First-principles data

With r2SCAN+rVV10//rev-vdW-DF2, we obtain for C adatom on Ru(101̄5) precovered with 8.9 CO per nm² (supercell area of 1.35 nm²) (remark: the same calculation in rev-vdW-DF2 missed its lab check on clean surfaces; the search may have missed a lower arrangement of the layer) a formation energy with CH₄(g) and H₂(g) as reference states of 1.07 eV and a ΔE_ads relative to the clean surface (positive = weaker adsorption) of -0.02 eV.
Calculations on MoF₂ on the (110) surface of molybdenum precovered with 3.6 fluorine atoms per nm² (supercell area of 1.12 nm²) with optB88-vdW//rev-vdW-DF2 (remark: the same calculation in rev-vdW-DF2 missed its lab check on clean surfaces) yield a reaction energy of formation from solid molybdenum, gaseous HF and gaseous H₂ of -2.22 eV and a ΔE_ads relative to the clean surface (positive = weaker adsorption) of -0.05 eV.
Calculations on adsorbed C₂H₅ on Ir(111) with optB88-vdW//rev-vdW-DF2 (remark: the same calculation in rev-vdW-DF2 missed its lab check) yield a formation energy with CH₄(g) and H₂(g) as reference states of 0.75 eV.
Calculations on SiCl adsorbed on Rh(111) precovered with 15.9 Si per nm² (1.01 nm² cell) with r2SCAN+rVV10//rev-vdW-DF2 (remark: the same calculation in rev-vdW-DF2 missed its lab check on clean surfaces; the slab's lower magnetic state isn't used) yield a ΔEf (vs. SiH₄(g), HCl(g), H₂(g)) of -1.48 eV and a ΔE_ads relative to the clean surface (positive = weaker adsorption) of 1.60 eV.
With HSE06 (relaxed in HSE06), we obtain for fluorine interstitial in low-density a-InGaZnO₄ with a density of 5.53 g cm⁻³ (site where it relaxes to a fluoride ion in charge state -1, F coordinated to two Zn atoms at 1.95 and 2.08 Å, EF at the CBM, relative to ½F₂) (remark: a learned potential made the glass; not checked against measurements; one site in one model; the glass itself moved as HSE06 relaxed it) a formation energy in charge state -1 of -3.17 eV.
With RPBE//rev-vdW-DF2, we obtain for SiF₂I surface species on a NiSi₂(111) slab with silicon termination (remark: the same calculation in rev-vdW-DF2 missed its lab check) an E_form using HF, SiH₄, HI and H₂ gases as references of -3.06 eV.
With r2SCAN+rVV10//rev-vdW-DF2, we obtain for the CH₂N–TiSi₂(131) adsorption system (Strukturbericht C54 substrate, Si/Ti termination, Miller indices in the a < b < c setting) (remark: the same calculation in rev-vdW-DF2 missed its lab check) a ΔEf (vs. CH₄(g), NH₃(g), H₂(g)) of 0.30 eV.
Calculations on Rh(acac) adsorbed on Si-terminated MnP-type RhSi(011) (axes b < a < c) (acac: acetylacetonate) with r2SCAN+rVV10//rev-vdW-DF2 (remark: the same calculation in rev-vdW-DF2 missed its lab check) yield a formation energy referenced to solid Rh and gas-phase CH₄, H₂O and H₂ of 4.04 eV.
Calculations on SiH3SiH2SiH2 adsorbed on Ni/Si-terminated NiSi(111) precovered with 2.6 Si per nm² (1.16 nm² cell) with RPBE//rev-vdW-DF2 (remark: the same calculation in rev-vdW-DF2 missed its lab check on clean surfaces) yield a formation energy with SiH₄(g) and H₂(g) as reference states of -0.03 eV and a ΔE_ads relative to the clean surface (positive = weaker adsorption) of 0.08 eV.